DFT results

| compound | symmetry | theory | index of refraction (n) | double refraction |
|---|---|---|---|---|
| F₂O₃Ti₂ | Cmmm, No. 65 | r²SCAN, of the electrons alone, at long wavelengths | 2.153 | 0.568 |